First-principles data

formula	space group	functional	magnitude of the Sb quadrupole coupling constant [MHz]	max. NQR freq. (Sb) [MHz]
monoclinic Ir3Ba2SbO12	C2, #5	r2SCAN meta-GGA	60.7	18.1